Calculated properties

Calculations on the initial uptake of tricarbonyl(trimethylenemethane)ruthenium after the inhibitor acetic acid (100 Pa; a full layer wherever it stays) on wurtzite CoO(0001) with 5.7 bridging OH per nm² (a model of cobalt's native oxide) versus amorphous SiO2 with 4.1 OH per nm² (precursor at 10 Pa) with transition-state theory on HSE06-D3(BJ)//r2SCAN+rVV10 (no better than guessing on published processes) (remark: r2SCAN+rVV10 missed its lab check on sticking probabilities; first steps on ideal surfaces, not a film's selectivity; one patch of a glass that a learned potential made; the reference surface relaxed to a lower form; the slab has a lower form; this approach missed its lab check on selectivity; uptake on SiO2 may be too high; uptake on oxidised Co may be too high) yield a base-10 logarithm of the oxidized-Co-to-SiO2 uptake rate ratio at 150 °C of -6.3 and a base-10 logarithm of the oxidized-Co-to-SiO2 uptake rate ratio at 250 °C of -4.9.